Simulation summary

adsorbed NH<sub>2</sub> on Ru(0001) (cyclopentadienyl precoverage 1.9 nm⁻²), surface cell area 1.59 nm² by rev-vdW-DF2 -> shortest N-Ru distance (adsorbate N, surface Ru) 2.12 Å, intramolecular N–H bond length of the adsorbed species 1.03 Å